Calculated properties

With r2SCAN, we obtain for Ti2IrN (R-3m) a single-crystal elastic constant C11 of 458 GPa, a single-crystal elastic constant C12 of 118 GPa, a single-crystal elastic constant C13 of 157 GPa, a single-crystal elastic constant C33 of 515 GPa, a single-crystal elastic constant C44 of 72.4 GPa and a single-crystal elastic constant C14 of 48.2 GPa.

With r²SCAN+rVV10, we obtain for Ba2Sr3LaTe6 (C2/m) a single-crystal elastic constant C46 of -6.5 GPa.

With r2SCAN, we obtain for Ag₂BaGe₂ (No. 139) a single-crystal elastic constant C11 of 110 GPa, a single-crystal elastic constant C12 of 29.4 GPa, a single-crystal elastic constant C13 of 48.5 GPa, a single-crystal elastic constant C33 of 101 GPa, a single-crystal elastic constant C44 of 42.9 GPa and a single-crystal elastic constant C66 of 28.0 GPa.

Calculations on CLa₄STe₂ (No. 10) with r²SCAN+rVV10 yield a single-crystal elastic constant C44 of 56.5 GPa, a single-crystal elastic constant C55 of 54.0 GPa, a single-crystal elastic constant C66 of 42.0 GPa, a single-crystal elastic constant C15 of -19.0 GPa, a single-crystal elastic constant C25 of 20.6 GPa and a single-crystal elastic constant C35 of -0.6 GPa.

Calculations on Au₂InSr₂ (No. 15) with r2SCAN yield a single-crystal elastic constant C46 of 2.4 GPa.

With r2SCAN, we obtain for Ga₄Mg₂Sr (No. 71) a single-crystal elastic constant C11 of 118 GPa, a single-crystal elastic constant C12 of 15.5 GPa, a single-crystal elastic constant C13 of 27.4 GPa, a single-crystal elastic constant C22 of 84.5 GPa, a single-crystal elastic constant C23 of 24.4 GPa and a single-crystal elastic constant C33 of 125 GPa.

With r2SCAN, we obtain for iron monoboride (FeB) (No. 63) a single-crystal elastic constant C11 of 410 GPa, a single-crystal elastic constant C12 of 148 GPa, a single-crystal elastic constant C13 of 165 GPa, a single-crystal elastic constant C22 of 495 GPa, a single-crystal elastic constant C23 of 140 GPa and a single-crystal elastic constant C33 of 499 GPa.

With r2SCAN, we obtain for HfPd₄Sb₄Zr₂ (No. 121) a single-crystal elastic constant C11 of 161 GPa, a single-crystal elastic constant C12 of 88.9 GPa, a single-crystal elastic constant C13 of 87.6 GPa, a single-crystal elastic constant C33 of 161 GPa, a single-crystal elastic constant C44 of 51.2 GPa and a single-crystal elastic constant C66 of 58.6 GPa.

With r2SCAN, we obtain for MnNi₂Rh₅ (No. 139) a single-crystal elastic constant C11 of 335 GPa, a single-crystal elastic constant C12 of 169 GPa, a single-crystal elastic constant C13 of 176 GPa, a single-crystal elastic constant C33 of 310 GPa, a single-crystal elastic constant C44 of 154 GPa and a single-crystal elastic constant C66 of 136 GPa.

With r2SCAN, we obtain for Al₃C₃Cr₄Y₂ (No. 15) a single-crystal elastic constant C44 of 102 GPa, a single-crystal elastic constant C55 of 99.0 GPa, a single-crystal elastic constant C66 of 116 GPa, a single-crystal elastic constant C15 of -0.3 GPa, a single-crystal elastic constant C25 of 0.2 GPa and a single-crystal elastic constant C35 of -0.6 GPa.

With r2SCAN, we obtain for Y5Ni2Ag (I4/mcm) (remark: elastically unstable) a single-crystal elastic constant C11 of 67.8 GPa, a single-crystal elastic constant C12 of 70.6 GPa, a single-crystal elastic constant C13 of 49.6 GPa, a single-crystal elastic constant C33 of 75.7 GPa, a single-crystal elastic constant C44 of 17.5 GPa and a single-crystal elastic constant C66 of 9.8 GPa.

Calculations on Sc6As5S (C2/m) with r2SCAN yield a single-crystal elastic constant C44 of 76.1 GPa, a single-crystal elastic constant C55 of 75.8 GPa, a single-crystal elastic constant C66 of 64.4 GPa, a single-crystal elastic constant C15 of -15.8 GPa, a single-crystal elastic constant C25 of 16.3 GPa and a single-crystal elastic constant C35 of 0.2 GPa.

Calculations on Na2Ca3Cl8 (C2/m) with r²SCAN+rVV10 yield a single-crystal elastic constant C44 of 9.2 GPa, a single-crystal elastic constant C55 of 4.8 GPa, a single-crystal elastic constant C66 of 3.6 GPa, a single-crystal elastic constant C15 of 7.7 GPa, a single-crystal elastic constant C25 of 0.3 GPa and a single-crystal elastic constant C35 of 3.9 GPa.

With r²SCAN+rVV10, we obtain for antimony(III) fluoride (SbF₃) (No. 62) a single-crystal elastic constant C11 of 25.4 GPa, a single-crystal elastic constant C12 of 12.1 GPa, a single-crystal elastic constant C13 of 12.4 GPa, a single-crystal elastic constant C22 of 51.1 GPa, a single-crystal elastic constant C23 of 21.3 GPa and a single-crystal elastic constant C33 of 47.3 GPa.

Calculations on AlZn (No. 8) with r2SCAN yield a single-crystal elastic constant C11 of 162 GPa, a single-crystal elastic constant C12 of 51.3 GPa, a single-crystal elastic constant C13 of 53.2 GPa, a single-crystal elastic constant C22 of 130 GPa, a single-crystal elastic constant C23 of 84.1 GPa and a single-crystal elastic constant C33 of 136 GPa.

Calculations on Pd₄Sc₃Ti (No. 139) with r2SCAN yield a single-crystal elastic constant C11 of 173 GPa, a single-crystal elastic constant C12 of 94.1 GPa, a single-crystal elastic constant C13 of 112 GPa, a single-crystal elastic constant C33 of 160 GPa, a single-crystal elastic constant C44 of 43.9 GPa and a single-crystal elastic constant C66 of 27.8 GPa.

Calculations on Ga₂Se₂Te (No. 9) with r²SCAN+rVV10 yield a single-crystal elastic constant C11 of 48.6 GPa, a single-crystal elastic constant C12 of 26.6 GPa, a single-crystal elastic constant C13 of 9.0 GPa, a single-crystal elastic constant C22 of 77.2 GPa, a single-crystal elastic constant C23 of 14.0 GPa and a single-crystal elastic constant C33 of 93.2 GPa.

Calculations on Y3Pd3Al (Cmcm) with r2SCAN yield a single-crystal elastic constant C11 of 128 GPa, a single-crystal elastic constant C12 of 78.5 GPa, a single-crystal elastic constant C13 of 87.1 GPa, a single-crystal elastic constant C22 of 127 GPa, a single-crystal elastic constant C23 of 75.8 GPa and a single-crystal elastic constant C33 of 104 GPa.

With r2SCAN, we obtain for U2V2O11 (P21/c) a single-crystal elastic constant C46 of 2.6 GPa.

Calculations on Co₃O₈Te (No. 186) with r²SCAN+U yield a single-crystal elastic constant C11 of 285 GPa, a single-crystal elastic constant C12 of 93.2 GPa, a single-crystal elastic constant C13 of 87.4 GPa, a single-crystal elastic constant C33 of 252 GPa and a single-crystal elastic constant C44 of 87.8 GPa.

With r²SCAN+rVV10, we obtain for vanadia (V₂O₅) (No. 12) a single-crystal elastic constant C44 of 34.2 GPa, a single-crystal elastic constant C55 of 43.5 GPa, a single-crystal elastic constant C66 of 47.8 GPa, a single-crystal elastic constant C15 of 8.7 GPa, a single-crystal elastic constant C25 of -3.9 GPa and a single-crystal elastic constant C35 of -2.9 GPa.

With r2SCAN, we obtain for KNa2 (P63/mmc) a single-crystal elastic constant C11 of 8.8 GPa, a single-crystal elastic constant C12 of 4.3 GPa, a single-crystal elastic constant C13 of 3.9 GPa, a single-crystal elastic constant C33 of 9.3 GPa and a single-crystal elastic constant C44 of 1.9 GPa.

With r²SCAN+rVV10, we obtain for RhS₄ (No. 14) a single-crystal elastic constant C11 of 41.6 GPa, a single-crystal elastic constant C12 of 19.0 GPa, a single-crystal elastic constant C13 of 12.5 GPa, a single-crystal elastic constant C22 of 114 GPa, a single-crystal elastic constant C23 of 29.3 GPa and a single-crystal elastic constant C33 of 127 GPa.

With r2SCAN, we obtain for AlCo₂ (No. 164) a single-crystal elastic constant C11 of 355 GPa, a single-crystal elastic constant C12 of 106 GPa, a single-crystal elastic constant C13 of 74.8 GPa, a single-crystal elastic constant C33 of 374 GPa, a single-crystal elastic constant C44 of 90.0 GPa and a single-crystal elastic constant C14 of -36.6 GPa.